First-principles data

Compound	System	Theory	Remark	Log10 of the rate constant in cm³ molecule⁻¹ s⁻¹ (100 °C, high-pressure limit)	Log10 of the rate constant in cm³ molecule⁻¹ s⁻¹ (200 °C, high-pressure limit)	Log10 of the rate constant in cm³ molecule⁻¹ s⁻¹ (300 °C, high-pressure limit)	Log10 of the rate constant in cm³ molecule⁻¹ s⁻¹ (400 °C, high-pressure limit)
gas-phase protolysis MoO2(acac)2 + HCOOH → MoO2(HCOO)(acac) + Hacac	Hacac: acetylacetone (enol), acac: acetylacetonate	transition-state theory with Eckart tunneling on PW6B95-D3(BJ)//ωB97X-D3(BJ)	the same calculation in ωB97M-V missed its lab check on rates; overstated, as the saddle lies below the reactants	-14.7	-14.7	-14.8	-14.7
protonolysis reaction SiCl(CH<sub>3</sub>)<sub>2</sub>(OCH<sub>3</sub>)(g) + CH<sub>3</sub>OH(g) → SiCl(CH<sub>3</sub>)(OCH<sub>3</sub>)<sub>2</sub>(g) + CH<sub>4</sub>(g)	-	transition-state theory with Eckart tunneling on r²SCAN-D4//ωB97X-D3(BJ)	the same calculation in ωB97M-V missed its lab check on rates	-35.3	-31.2	-28.4	-26.4
the gas-phase protolysis Mo(OH)3Cl2 + H2O → Mo(OH)4Cl + HCl	-	transition-state theory with Eckart tunneling on ωB97M-V//ωB97X-D3(BJ)	this method missed its lab check on rates	-16.7	-16.1	-15.7	-15.3
gas-phase abstraction Ti(CH3CH(CH3)O)4 + CH3 → Ti(CH3CH(CH3)O)3(CH3C(CH3)O) + CH4	-	transition-state theory with Eckart tunneling on r²SCAN-D4//ωB97X-D3(BJ)	not checked against measurements	-14.0	-13.8	-13.5	-13.3
gas-phase protolysis Ni(CH2CHCH2)Cp + HBr → Ni(CH2CHCH2)Br + CpH	-	transition-state theory with Eckart tunneling on PBE0-D3(BJ)//ωB97X-D3(BJ)	the same calculation in ωB97M-V missed its lab check on rates	-18.4	-17.4	-16.7	-16.2
gas-phase protolysis Ru(CH3)Cp(CO)2 + HI → Ru(CH3)I(CO)2 + CpH	-	transition-state theory with Eckart tunneling on PBE0-D3(BJ)//ωB97X-D3(BJ)	the same calculation in ωB97M-V missed its lab check on rates	-28.0	-25.0	-23.0	-21.6
protonolysis reaction Al(CH<sub>3</sub>O)(CH<sub>3</sub>)Cl(g) + CH<sub>3</sub>OH(g) → Al(CH<sub>3</sub>O)<sub>2</sub>Cl(g) + CH<sub>4</sub>(g)	-	transition-state theory with Eckart tunneling on CCSD(T)//ωB97X-D3(BJ)	the same calculation in ωB97M-V missed its lab check on rates; overstated, as the saddle lies below the reactants	-13.6	-13.8	-13.9	-14.0
reaction of gaseous Ru(CH<sub>2</sub>CHCH<sub>2</sub>)<sub>2</sub>(cod) with Si<sub>2</sub>H<sub>6</sub> to give RuH(CH<sub>2</sub>CHCH<sub>2</sub>)(cod) and CH<sub>2</sub>CHCH<sub>2</sub>SiH<sub>2</sub>SiH<sub>3</sub>	cod: 1,5-cyclooctadiene	transition-state theory with Eckart tunneling on r²SCAN-D4//ωB97X-D3(BJ)	not checked against measurements	-30.8	-27.4	-25.1	-23.5
oxidative addition step Ir(acac)(CO)<sub>2</sub> (g) + HBr (g) → IrH(acac)Br(CO)<sub>2</sub> (g)	acac: acetylacetonate	transition-state theory with Eckart tunneling on r²SCAN-D4//ωB97X-D3(BJ)	the same calculation in ωB97M-V missed its lab check on rates; may be far slower at low pressure	-17.5	-16.6	-16.0	-15.6
homogeneous gas reaction Sn(CH<sub>3</sub>)<sub>4</sub> + OH → Sn(CH<sub>2</sub>)(CH<sub>3</sub>)<sub>3</sub> + H<sub>2</sub>O (abstraction route)	-	transition-state theory with Eckart tunneling on PW6B95-D3(BJ)//ωB97X-D3(BJ)	-	-10.6	-10.9	-11.0	-11.1
gas-phase proton-transfer ligand exchange between SiI<sub>2</sub>(CH<sub>3</sub>)(N(CH<sub>3</sub>)<sub>2</sub>) and HI forming SiI<sub>3</sub>N(CH<sub>3</sub>)<sub>2</sub> + CH<sub>4</sub>	-	transition-state theory with Eckart tunneling on PW6B95-D3(BJ)//ωB97X-D3(BJ)	the same calculation in ωB97M-V missed its lab check on rates	-39.0	-33.8	-30.3	-27.9
protonolysis reaction CrO<sub>2</sub>Cl<sub>2</sub>(g) + H<sub>2</sub>O<sub>2</sub>(g) → CrO<sub>2</sub>(OOH)Cl(g) + HCl(g)	-	transition-state theory with Eckart tunneling on PW6B95-D3(BJ)//ωB97X-D3(BJ)	the same calculation in ωB97M-V missed its lab check on rates	-25.4	-23.1	-21.6	-20.6